Simulation summary

NiPd4In in Cmmm / vdW-DF-cx / net spin moment: 0.12 μ_B/atom
Ni1 Pt7 in No. 139 / DFT (r2SCAN) (remark: not the ground state) / incompressibility: 262 GPa
Mg3Hg3Se4Te2 in P3m1, at 1 GPa / hybrid DFT (HSE06) / calculated lowest direct bandgap: 0.399 eV
Cd1 Mg4 S3 Te2 in No. 44 / PET-OMAD-S (machine-learned potential) / cell volume per atom: 26.7 Å³ per atom
BaSnCl4 in P4/mmm / SCAN / formation energy from the elements: -1.99 eV per atom
Au1 Cu2 Fe1 in No. 166 / DFT (PBEsol) / theoretical density: 11.99 g/cm³ / average nearest-neighbor distance: 2.560 angstrom / a: 2.668 angstrom / c: 25.61 angstrom / mean bond length between the Cu site and its 12 nearest neighbours: 2.650 angstrom
Ir1 Mg1 Sc2 in No. 123 / WC / mean density of states in a window of roughly ±0.2 eV centred on E_F: 0.625 states/eV per atom / Fermi velocity averaged over the Fermi surface: 3.839 10⁵ m/s
Ba3 Ni1 in No. 65 / MACE-MPA-0 (machine-learned potential) / lowest optical phonon frequency at Γ (imaginary shown as negative): 44.42 cm⁻¹
H1 I2 Lu1 in No. 194, uniaxial strain ∥ [11-20]: +1.6%, transverse dimensions constant / rev-vdW-DF2 / energy difference ΔE with respect to the unstrained lattice: 1.605 meV per atom / uniaxial stress σ (positive in tension): 1.313 GPa
MnIrBi3 in Cmmm / MACE-MPA-0 (machine-learned potential) (remark: doubtful: it relaxed to a cell whose proportions differ from the given one's by over 8%) / lowest optical phonon frequency at Γ (imaginary shown as negative): 21.22 cm⁻¹
Mg2PdO4 in Cmmm / DFT (r2SCAN) / calculated lowest direct bandgap: 1.941 eV
Br1 I3 In1 Sc1 in No. 1 / r2SCAN0+SOC / calculated lowest direct bandgap: 3.855 eV
Hf2 In2 O7 in No. 12, keeping the Ga2Hf2O7 lattice / hybrid DFT (HSE06) / electron band mass: 0.44 m_0
I2 O1 S1 in No. 11 / r2SCAN+D3(BJ) / average distance from the I site to its first coordination shell: 2.556 angstrom
Ca5 In1 in No. 12 / HSEsol (remark: doubtful) / mean density of states in a window of roughly ±0.2 eV centred on E_F: 0.607 states/eV per atom
Fe4PtNi in Cmmm, +1.6% biaxial strain in the (001) plane / PBEsol+DMFT / maximum long-time d-shell magnetic moment in the paramagnetic phase: 1.977 μ_B / largest instantaneous d-electron local moment: 2.482 μ_B